Calculated properties

(110) CrMo3 surface (space group P4/mmm), slab thickness = 6.5 Å by HSE06 (remark: doubtful) -> DOS within ~0.2 eV of EF 0.597 states/eV per atom